Calculated properties

- Pt2S2SeTe (P3m1): PBE+D3(BJ) D(E) averaged from about 0.2 eV below to about 0.2 eV above E_F 0.599 states/eV per atom
- Pb6SnTe7 (R-3): SevenNet-0 (machine-learned potential) V/N 35 A^3/atom
- TiCrN2 (P3m1): PET-OMat-S (machine-learned potential) (remark: without LO-TO splitting) highest phonon wavenumber at q = 0 (without LO–TO splitting) 564 1/cm
- 1T-HfS2 (P-3m1), -3% biaxial strain in the (0001) plane: MACE-MPA-0+D3(BJ) (machine-learned potential) V/N 21 A^3/atom
- RuIr3Ni2Si3 (P3m1), -3% uniaxial strain along [0001], other dimensions held: r²SCAN+rVV10 calculated energy gap 0.0 eV
- cubic caesium tin bromide (Pm-3m), -1% uniaxial strain along [110]: GGA-PBE V/N 41 A^3/atom
- Ti3Se4Te2 (P-3m1): rev-vdW-DF2 formation enthalpy -1.0 eV per atom
- KZn2Al2 (I4/mmm): GGA-PBEsol (remark: without LO-TO splitting) highest phonon wavenumber at q = 0 (without LO–TO splitting) 285 1/cm
- RuRh (P-6m2): MACE-MPA-0 (machine-learned potential) total energy with respect to the CuPt structure type -41.56 meV/atom
- CdZn3S2Te2 (Amm2), Ima2 order: GGA-PBEsol energy relative to the ordered Cmm2 structure 3.118 meV/atom
- Sn4ZnSe5 (I4/mmm), at 6 GPa: GGA-PBEsol (remark: doubtful) D(E) averaged from about 0.2 eV below to about 0.2 eV above E_F 0.144 states/eV per atom
- cobalt(IV) oxide, 2D sheet, +1.6% uniaxial strain in its plane, at right angles to a shortest lattice vector: LDA (remark: doubtful: the smearing may have much effect on the result) magnetization M 0.3 μB/atom